DFT results

TiS3 (No. 11); r²SCAN+rVV10; exfoliation energy 21.9 meV/Å^2; E_exf 47 meV atom⁻¹; ionisation energy I of the free-standing layer 5.59 eV; monolayer electron affinity 5.07 eV; single-layer thickness (outermost atoms, center to center) 5.67 Å
Ga2GeO5(110) surface (No. 58), top layer 2 O, then a half layer of Ga2Ge2O2 and O, from the bulk band edges; r²SCAN; electron affinity χ 6.04 eV
chalcopyrite ZnSnN2 (No. 122), Ni dopant on a Sn site, in equilibrium with the phases into which the crystal would decompose; r²SCAN with HSE06 band edges; E_form at the VBM (q = +2) 2.99 eV; E_form at the VBM (q = +1) 3.24 eV; E_form at the VBM (q = 0) 3.90 eV; E_form at the VBM (q = -1) 4.85 eV
Ruddlesden–Popper Ba3Zr2O7(112) surface, top layer Ba (out of BaO), then O (out of BaO) and 2 O; r²SCAN; surface energy 1.40 J m⁻²
Zr5Pb3Se(11-22) surface (No. 193), top layer Pb, then 2 Zr; r²SCAN; surface energy 1.16 J m⁻²
YAgW2O8(010) surface (No. 12), top layer Y, then 2 O and W; r²SCAN; calculated surface bandgap E_g 2.95 eV
LaZn3As3 (Pnma), As on Zn's site, site 4c at 0.05 0.25 0.77, in the growth that favours it most; r²SCAN with HSE06 band edges (remark: further charges may be stable); E_form at the VBM (q = +1) 1.29 eV; E_form at the VBM (q = 0) 1.73 eV
K2TiF6(0001) surface (No. 164), top layer K, then 3 F, from the bulk band edges; HSE06; ionization potential 9.61 eV
CaGa4O7 (No. 15); r²SCAN; ΔE_f -2.31 eV atom⁻¹
Sc3IrGa2(101) surface (No. 123), top layer ScGa, then ScIr; r²SCAN; change in distance of the outermost Ga atoms from the slab midplane on relaxation -0.12 Å; change in distance of the outermost Sc atoms from the slab midplane on relaxation 0.02 Å
μ-Ta7Fe6(10-11) surface, top layer Ta, then 2 Fe; r²SCAN; work function Φ 4.13 eV
InP, interstitial Cl (Cl_{i}) diffusion, charge state -1; RPA+ on HSE06's orbitals (remark: not checked against measurements); activation energy for 3D migration 0.91 eV